compound  space group  functional  elastic modulus c45 [GPa]  elastic modulus c46 [GPa]  elastic modulus c56 [GPa]
Pt2Zn13  No. 2  DFT-r2SCAN  18.1  -8.8  8.2